Calculated properties

Q: What does HISS give for monoclinic Hf2CoAu (P21/m, no. 11)?
A: The density of states N(E) averaged over approximately EF ± 0.2 eV is 0.427 states/eV per atom.